First-principles data

Calculations on an O atom (bonded to 1 Ga and 2 Zn; 2.93 Å from the defect) at interstitial H (charge -1; as H on metal; nearest metals Zn at 1.7 Å, Zn at 1.7 Å, In at 2.6 Å, Ga at 3.3 Å and Zn at 3.3 Å) in amorphous form of InGaZnO4 with r2SCAN (remark: not checked against measurements; a learned potential made the glass; usually not the lowest form at this charge; without the cell's charged background, about 0.2 eV higher per unit of positive charge; with the core hole its sign may differ) yield an initial-state O 1s core-level shift (CLS) from the mean O binding energy in the defect-free film of -0.46 eV and an O 1s binding energy shift in the initial-state approximation, relative to the same atom without the defect of -0.08 eV.